First-principles data

With rev-vdW-DF2, we obtain for atomic H adsorbed on Al/Ni-terminated NiAl(110) a minimum bond length from adsorbed-species hydrogen to surface nickel of 1.69 Å and a minimum bond length from adsorbed-species hydrogen to surface aluminum of 2.01 Å.